## Zr3Cu4Ge2 (space group P31m), Pt substituting for Cu (9-fold site), 1 in 12
SevenNet-0 (machine-learned potential) results
ΔE_sub: -1.2 eV

## monoclinic SrIrZnO5 (space group No. 15)
HSE06 results
density of states within about 0.4 eV of the Fermi energy: 0.009 states/eV per atom
largest local magnetic moment (spin contribution): 1.385 μ_B

## orthorhombic GeS (space group No. 38), neutral H at an interstitial site, Ge-rich case, periodic cell with 24 atoms
r2SCAN-L results
remark: doubtful: it includes the strain energy of another functional's geometry
E_f: 0.7 eV

## tetragonal CaNb2Ir2 (space group No. 139)
rev-vdW-DF2 results
density of states within about 0.4 eV of the Fermi energy: 0.512 states/eV per atom

## monoclinic RuPd3SiGe3 (space group No. 6)
optPBE-vdW results
formation enthalpy: -0.4 eV per atom

## TbScGe (space group I4/mmm), (001) surface, 7.7 Å film
HSE12s results
remark: doubtful: it includes the strain energy of another functional's geometry
surface formation energy: 0.9 J/m2

## tetragonal MoNiCu2(110) slab (space group No. 99), film thickness 3.7 Å
r2SCAN+rVV10 results
density of states within about 0.2 eV of the Fermi energy: 0.611 states/eV per atom

## triclinic In2AlSb3 (space group No. 1), Si at the Sb position (next to 3 Al, 1 In and 2 Sb), 1 of 18 replaced
PBEsol results
a: 4.302 Å
unit-cell edge length b: 4.293 Å
unit-cell parameter c: 8.484 Å
average of the 6 shortest interatomic distances from the doping site: 2.758 Å
relative change in volume per atom: -1.117 %

## orthorhombic VNbO4(100) slab (space group No. 35), film thickness 13.1 Å
r²SCAN results
remark: doubtful: it includes the strain energy of another functional's geometry
surface formation energy: 0.8 J/m2

## HfW3Mo4N8 (space group Pm)
r²SCAN results
a: 5.033 Å
unit-cell edge length b: 2.874 Å
unit-cell parameter c: 11.39 Å
β angle of the conventional unit cell: 90.07 °

## tetragonal Ca5Mg4Y(110) slab (space group No. 123), film thickness 5.5 Å
HSEsol results
remark: doubtful
density of states within about 0.2 eV of the Fermi energy: 0.776 states/eV per atom

## orthorhombic Pb3Ti2SnO9 (space group No. 25)
r²SCAN results
a: 3.967 Å
unit-cell edge length b: 11.83 Å
unit-cell parameter c: 4.192 Å

## orthorhombic Sc2AlSi2 (space group No. 71), neutral Al vacancy, 40-atom simulation cell
PBEsol results
density of states within about 0.4 eV of the Fermi energy: 0.518 states/eV per atom

## Zr4AgZn (space group P4/mmm)
LDA results
density of states within about 0.4 eV of the Fermi energy: 0.818 states/eV per atom

## orthorhombic Ti2Si3 (space group No. 69)
HSE06 results
density of states within about 0.4 eV of the Fermi energy: 0.248 states/eV per atom

## Ag2SnS2Te (space group Cmc21)
HSE06 results
formation enthalpy: -0.3 eV per atom

## tetragonal Zr3NbAl12 (space group No. 99), neutral antisite Zr on the Al sublattice (site 1 of 8), vs. pure elements, 64 atoms/cell
PBEsol results
E_f: 0.7 eV

## Ca2Ag (space group Pnma), (110) surface, 5.3 Å film
r2SCAN+SOC results
electron work function: 2.8 eV

## trigonal ordered TaW0.5Mo0.5C2(11-20) slab (space group No. 156), film thickness 4.4 Å
optB88-vdW results
electron work function: 4.5 eV

## In3Ga2P5 (space group C2), (100) surface, 4.5 Å film
PET-OMat-S+D3(BJ) (machine-learned potential) results
surface formation energy: 1.1 J/m2

## orthorhombic RuAl2 (space group No. 70), O at the Al position, 1 of 16 replaced
MACE-MPA-0 (machine-learned potential) results
ΔE_sub: 0.8 eV

## monoclinic Li2MgIrO4 (space group No. 10), neutral Mg vacancy, 32-atom simulation cell
r²SCAN results
mean outward relaxation of the nearest neighbours around the defect: 0.106 Å
greatest distance moved by any host atom: 0.179 Å

## monoclinic ordered In0.2Ga0.8As0.4Sb0.6 (space group No. 8)
r²SCAN results
a: 7.388 Å
unit-cell edge length b: 21.35 Å
unit-cell parameter c: 4.255 Å

## monoclinic LuWO4 (space group No. 15)
BEEF-vdW results
remark: doubtful: it includes the strain energy of another functional's geometry
formation enthalpy: -2.7 eV per atom